First-principles data

Compound; Symmetry; Case; Method; Remark; Step dipole moment per period (positive if it lowers the work function) [D]
copper; Fm-3m, No. 225; [010] step on the (100) surface, one atomic layer in height, derived from (401) without reconstruction, steps separated by terraces of width 7.1 Å; LDA on rescaled PBEsol geometries; such dipoles came out smaller than the few measured ones; 0.102
ruthenium aluminide; Pm-3m, No. 221; [1-10] step on the (110) surface, single-height unreconstructed steps separated by 11.9 Å terraces on (4 4 -1), edge termination ranked second in stability by PBEsol at the centre of the chemical potential window, lowest coordination number 7 on Ru, 0.5 Al atoms missing per period with respect to bulk and terraces; r2SCAN+rVV10 on rescaled PBEsol geometries; "run without spin, though a magnetic state lies lower; rough, as it depends on the slab's thickness; such dipoles came out smaller than the few measured ones"; -0.016
cobalt disilicide; -; loosely packed step along the [11-2] direction on the (111) facet, fluorite structure, unreconstructed, full Si-Co-Si trilayer termination, single-layer step on vicinal (132), terrace width 7.5 Å, most stable edge in PBEsol at midpoint chemical potentials, lowest-coordinated edge atom 5-fold Si, 1 excess Si per period relative to bulk and terraces; r2SCAN+rVV10 on rescaled PBEsol geometries; such dipoles came out smaller than the few measured ones; 0.336
nickel disilicide; -; densely packed step exposing a triangular microfacet (step B) on the (111) facet, cubic fluorite, unreconstructed, terrace termination: full Si-Ni-Si layer, step height: one layer, vicinal plane: (331), terrace width: 7.7 Å, edge: lowest in PBEsol energy at midpoint μ, least coordinated edge atom: Ni (CN 6), edge composition: stoichiometric; RPBE on rescaled PBEsol geometries; such dipoles came out smaller than the few measured ones; -0.094
titanium mononitride; Fm-3m, No. 225; densely packed B-step with triangular microfacets on the N termination of the (111) surface, single-height unreconstructed steps separated by 6.0 Å terraces on (331), edge termination ranked second in stability by PBEsol at the centre of the chemical potential window, lowest coordination number 2 on N, surplus of 0.33 N atoms per period with respect to bulk and terraces; LDA on rescaled PBEsol geometries; such dipoles came out smaller than the few measured ones; -0.185